Simulation summary

InGaZnO4 (P2/m), vacancy of Ga next to a vacancy of O, Ga and Zn ordered in rows, charge 0, spin 1/2, on the O site with 2 Ga and 2 Zn at a mean 1.99 Å, about C1 symmetry, nucleus: Ga with 5 O at 1.87 to 2.17 Å, 1.88 Å from the atom with the most spin / PBEsol on HSE06 geometries (remark: the isotropic part lacks core polarization) / ⁶⁹Ga isotropic hyperfine coupling: -76.7 MHz / axial hyperfine coupling constant b of ⁶⁹Ga (with A∥ = a + 2b): -0.42 MHz
MgO(100) (clean surface), etch step *MgBr + HBr(g) → *MgBr-Br + H (on 1 O) (HBr splitting its H-Br bond; once the site has reacted with 1 HBr), supercell cross-section 1.41 nm² / r2SCAN+rVV10 (remark: not checked against measurements) / adsorption energy ΔE_ads of the unreacted species (more negative = more strongly bound): -0.72 eV
amorphous MoO3 with 4.1 OH per nm² (a model of molybdenum's native oxide), reaction O-H* + HfCl4 → O-HfCl3* + HCl at a full inhibitor layer of aniline (bound by aniline + OH* → C6H6N* + H2O; 2.7 per nm²), 1.46 nm² cell / optB88-vdW//r2SCAN+rVV10 (remark: not checked against measurements; from a constrained structure, not a true saddle; one patch of a glass that a learned potential made) / apparent barrier (transition state vs. separated reactants): -0.82 eV / surface reaction barrier starting from the adsorbed state: 0.47 eV / ΔETS = ETS(with inhibitor) − ETS(without inhibitor), best site on each surface: -0.16 eV
reaction Co(acac)2* → Co(CH3C(O)CHC(CH2)O)(acac)* + H* on Al/Co-terminated CoAl(110), acac: acetylacetonate / harmonic transition-state theory on RPBE//rev-vdW-DF2 / log10 of the reaction probability per incident gas molecule at 300 °C: -14.5